RhBr3, nanosheet
functional: DFT (PBEsol)
electron affinity (EA): 4.48 eV

ZrCdF6(0 0 1) slab [Fm-3m], 16.9 Å film
functional: r2SCAN meta-GGA
electron affinity (EA): 3.79 eV

GaHgTeI [P3m1], nanosheet, 3 layers
functional: mBEEF
remark: doubtful
electron affinity (EA): 4.02 eV

ScAgTe2 [P-421m], (100) surface, 13.4 Å film
functional: HSE06 hybrid DFT
electron affinity (EA): 4.56 eV

RbErO2 [R-3m], (11-20) surface, 3.4 Å film
functional: DFT (PBEsol)
electron affinity (EA): 2.59 eV

CaBa2B2S6(1 0 0) slab [C2/m], 14.9 Å film
functional: HSE06 hybrid DFT
electron affinity (EA): 1.86 eV

LiTlHgTe2 [C2/m], (110) surface, 8.6 Å film
functional: HSE06 hybrid DFT
electron affinity (EA): 3.31 eV

Ca2MgSbBi [Cmc21], (010) surface, 8.7 Å film
functional: N12-SX
electron affinity (EA): 2.33 eV

RbAuSeS2 [C2/c], (001) surface, 13.7 Å film
functional: MS0
electron affinity (EA): 2.99 eV

NbK3Se2Te2(1 1 0) slab [Fmm2], 8.1 Å film
functional: HSE06 hybrid DFT
electron affinity (EA): 3.36 eV

SbSe2 [C2/m], nanosheet, 2 layers
functional: r2SCAN+D3(BJ)
electron affinity (EA): 4.09 eV

CdLi2SiS4(1 0 0) slab [I-4], 14.0 Å film
functional: r2SCAN+D4
electron affinity (EA): 2.80 eV